| Crystal | Symmetry | Theory | Lowest q = 0 optical phonon frequency ν<sub>opt</sub> (minus sign if imaginary) [cm-1] |
|---|---|---|---|
| LiCuO | Cmme | SevenNet-l3i5 (machine-learned potential) | -124.8 |